First-principles data

When a neutral As vacancy (next to 3 Al and 1 In) in InAl3P2As2 [#156] (72-atom cell, μi = μi(pure element)) is calculated with DFT (LDA) (remark: doubtful: it includes the strain energy of another functional's geometry), the energy of formation is 3.91 eV.
We ran BLYP on Mg2SnGe2O8 [#12] and found that its CBM effective mass is 0.33 m0.